Calculated properties

trigonal ZrY2N3(10-10) surface in #164, film thickness 5.8 Å; DFT (r2SCAN); mean nearest-neighbor separation 2.151 Å; vertical distance between the film's topmost and bottommost nuclei 4.526 Å; shortest interatomic distance 2.036 Å
YZr2Ga in Cmcm, (110) surface, 12.5 Å film; DFT (r2SCAN); mean nearest-neighbor separation 2.895 Å; vertical distance between the film's topmost and bottommost nuclei 11.80 Å; shortest interatomic distance 2.720 Å
monoclinic WHf3C4(010) surface in #12, film thickness 4.8 Å; DFT (r2SCAN); mean nearest-neighbor separation 2.151 Å; vertical distance between the film's topmost and bottommost nuclei 3.368 Å; shortest interatomic distance 2.027 Å
tetragonal Ga2PdSc3(101) surface in #123, film thickness 12.6 Å; DFT (r2SCAN); mean nearest-neighbor separation 2.760 Å; vertical distance between the film's topmost and bottommost nuclei 11.41 Å; shortest interatomic distance 2.601 Å
BaCuMnSe3 in Cmcm, (110) surface, 11.4 Å film; DFT (r2SCAN); mean nearest-neighbor separation 2.557 Å; vertical distance between the film's topmost and bottommost nuclei 10.81 Å; shortest interatomic distance 2.297 Å
PtCu3 in Pm-3m, (111) surface, 4.2 Å film; DFT (r2SCAN); mean nearest-neighbor separation 2.542 Å; vertical distance between the film's topmost and bottommost nuclei 2.138 Å; shortest interatomic distance 2.534 Å
fcc cobalt(110) surface, film thickness 6.1 Å; DFT (PBEsol); mean nearest-neighbor separation 2.352 Å; vertical distance between the film's topmost and bottommost nuclei 4.673 Å; shortest interatomic distance 2.337 Å
tetragonal Zr2Hf3CN4(110) surface in #107, film thickness 9.1 Å; DFT (PBEsol); mean nearest-neighbor separation 2.169 Å; vertical distance between the film's topmost and bottommost nuclei 7.065 Å; shortest interatomic distance 2.062 Å
tetragonal ordered Mg0.5Cd0.25Zn0.25O(100) surface in #121, film thickness 4.7 Å; DFT (r2SCAN); mean nearest-neighbor separation 1.917 Å; vertical distance between the film's topmost and bottommost nuclei 4.232 Å; shortest interatomic distance 1.838 Å
tetragonal Ni4Fe5Mn(110) surface in #99, film thickness 5.2 Å; DFT (PBEsol); mean nearest-neighbor separation 2.428 Å; vertical distance between the film's topmost and bottommost nuclei 4.090 Å; shortest interatomic distance 2.386 Å
Sn2InPdBa, thin (100)-oriented layer, around 10 Å in thickness, indices relative to the ordered structure's axes, outermost In exchanged for Cd; DFT (PBEsol); mean nearest-neighbor separation 2.834 Å; height difference Δz between the highest and lowest atoms 7.449 Å; minimum distance d_min from a substitution site to any atom in the rest of the slab 2.722 Å
tetragonal NbYSi(100) surface in #129, film thickness 13.9 Å; DFT (r2SCAN); mean nearest-neighbor separation 2.770 Å; vertical distance between the film's topmost and bottommost nuclei 12.06 Å; shortest interatomic distance 2.640 Å
tetragonal Zr4ScN4(001) surface in #87, film thickness 4.5 Å; DFT (r2SCAN); mean nearest-neighbor separation 2.186 Å; vertical distance between the film's topmost and bottommost nuclei 2.388 Å; shortest interatomic distance 2.171 Å
PrAgPb in P63mc, (10-10) surface, 8.4 Å film; DFT (PBEsol) (remark: not the ground state); mean nearest-neighbor separation 2.981 Å; vertical distance between the film's topmost and bottommost nuclei 7.102 Å; shortest interatomic distance 2.882 Å
orthorhombic MoZrGe(010) surface in #62, film thickness 5.3 Å; DFT (r2SCAN); mean nearest-neighbor separation 2.609 Å; vertical distance between the film's topmost and bottommost nuclei 3.985 Å; shortest interatomic distance 2.503 Å
La2CaTe3, thin (10-10)-oriented layer, parent-cubic {211} orientation, thickness of about 12 Å, with replacement of the outermost lanthanum by lutetium; DFT (PBEsol); mean nearest-neighbor separation 3.007 Å; height difference Δz between the highest and lowest atoms 10.18 Å; minimum distance d_min from a substitution site to any atom in the rest of the slab 2.853 Å
tetragonal Rh2Ti2Y(100) surface in #139, film thickness 4.2 Å; DFT (r2SCAN); mean nearest-neighbor separation 2.431 Å; vertical distance between the film's topmost and bottommost nuclei 2.149 Å; shortest interatomic distance 2.305 Å
Ta5VMo4 in P4/mmm, (110) surface, 9.0 Å film; DFT (r2SCAN); mean nearest-neighbor separation 2.686 Å; vertical distance between the film's topmost and bottommost nuclei 6.808 Å; shortest interatomic distance 2.589 Å
PbSnSSe in Cm, (010) surface, 6.3 Å film; hybrid DFT (HSE06); mean nearest-neighbor separation 2.633 Å; vertical distance between the film's topmost and bottommost nuclei 4.127 Å; shortest interatomic distance 2.392 Å
orthorhombic TaNb2VO8(010) surface in #44, film thickness 6.8 Å; DFT (r2SCAN) (remark: not the ground state); mean nearest-neighbor separation 1.930 Å; vertical distance between the film's topmost and bottommost nuclei 6.280 Å; shortest interatomic distance 1.850 Å
Cs2AgFeCl6 in Fm-3m, (110) surface, 10.7 Å film; hybrid DFT (HSE06) (remark: not the ground state); mean nearest-neighbor separation 2.662 Å; vertical distance between the film's topmost and bottommost nuclei 10.62 Å; shortest interatomic distance 2.252 Å
triclinic Au3Ge2(010) surface in #2, film thickness 10.5 Å; DFT (PBEsol); mean nearest-neighbor separation 2.563 Å; vertical distance between the film's topmost and bottommost nuclei 8.709 Å; shortest interatomic distance 2.515 Å
orthorhombic AlPd2Ba(010) surface in #59, film thickness 10.4 Å; DFT (r2SCAN); mean nearest-neighbor separation 2.743 Å; vertical distance between the film's topmost and bottommost nuclei 9.483 Å; shortest interatomic distance 2.530 Å
trigonal TaZr2C2N(11-20) surface in #156, film thickness 6.5 Å; DFT (r2SCAN); mean nearest-neighbor separation 2.123 Å; vertical distance between the film's topmost and bottommost nuclei 4.890 Å; shortest interatomic distance 2.013 Å